First-principles data

| crystal | space group | system | measured | theory | remark | specific surface energy [J m-2] |
|---|---|---|---|---|---|---|
| gallium monoarsenide(110) surface | - | 6.1 Å thick | surface energy 0.86 J/m² (zinc-blende, (110) face) | GGA-PBE | - | 0.6 |
| m-hafnium(IV) oxide(010) surface | - | 10.4 Å thick | - | GGA-PBEsol | - | 2.7 |
| L10 NiAu(110) surface | - | 10.4 Å thick | - | PET-OMat-S (machine-learned potential) | - | 1.4 |
| CoCuAl$_{2}$(110) surface | Cmme, #67 | 4.2 Å thick | - | GGA-PBE | - | 1.5 |
| TiReFeCo | P4mm | (110) surface, 4.2 Å film | - | DFT-LDA | - | 2.6 |
| δ-AuSn(10$\bar{1}$0) surface | P6$_{3}$/mmc, #194 | 15.0 Å thick | - | PBE+D3(BJ) | doubtful: it includes the strain energy of another functional's geometry | 0.9 |
| CoCuSn$_{2}$(11$\bar{2}$0) surface | P$\bar{3}$m1, #164 | 4.0 Å thick | - | r²SCAN | doubtful: it includes the strain energy of another functional's geometry | 1.2 |
| ZrTiNbN3 | Imm2 | (010) surface, 4.4 Å film | - | GGA-PBEsol | - | 1.5 |
| zinc-blende HgSe | F-43m | (110) surface, 8.7 Å film | - | GGA-PBEsol | - | 0.2 |
| CsRbSnBr$_{6}$(110) surface | F$\bar{4}$3m, #216 | 3.9 Å thick | - | PBE+D3(BJ) | doubtful: it includes the strain energy of another functional's geometry | 0.2 |
| MnFe$_{2}$Si(110) surface | Fm$\bar{3}$m, #225 | 7.7 Å thick | - | DFT-LDA | - | 2.8 |
| titanium orthosilicate(110) surface | Imm2, #44 | 9.7 Å thick | - | GGA-PBEsol | - | 1.3 |
| TiMoSi$_{2}$(100) surface | Pmn2$_{1}$, #31 | 3.9 Å thick | - | GGA-PBEsol | - | 2.2 |
| CoNi$_{2}$Cu$_{3}$(110) surface | Pmmm, #47 | 8.2 Å thick | - | EAM (force field) | - | 1.6 |
| cuprite-type disilver oxide(111) surface | - | 8.1 Å thick | - | SevenNet-l3i5 (machine-learned potential) | - | 0.4 |
| KScBr$_{4}$(010) surface | Cmmm, #65 | 15.9 Å thick | - | GGA-PBE | - | 0.0 |
| pyrite-type platinum diantimonide(001) surface | Pa$\bar{3}$, #205 | 6.5 Å thick | - | GGA-PBE | - | 0.7 |
| LiMg$_{2}$Pt(110) surface | Fm$\bar{3}$m, #225 | 4.5 Å thick | - | r²SCAN | doubtful: it includes the strain energy of another functional's geometry | 1.0 |
| W$_{3}$Mo$_{2}$(010) surface | Fmmm, #69 | 8.9 Å thick | - | PET-OMat-S (machine-learned potential) | - | 3.0 |
| TiSnO$_{4}$(100) surface | I$\bar{4}$m2, #119 | 3.8 Å thick | - | r²SCAN | doubtful: it includes the strain energy of another functional's geometry | 0.8 |
| Al2CO | P-6m2 | (11-20) surface, 3.4 Å film | - | GGA-PBE | doubtful: it includes the strain energy of another functional's geometry | 1.1 |
| hcp elemental lead(0001) surface | P6$_{3}$/mmc, #194 | 17.9 Å thick | Pb (Fm-3m): mean surface energy 0.56 J/m² (generally measured just below melting point) | PET-OMat-S (machine-learned potential) | - | 0.2 |
| TiTaNbC3 | P3m1 | (11-20) surface, 6.2 Å film | - | DFT-LDA | - | 3.9 |
| anti-NiAs-type niobium(III) nitride(10$\bar{1}$0) surface | - | 10.3 Å thick | - | GGA-PBEsol | doubtful: it includes the strain energy of another functional's geometry | 2.7 |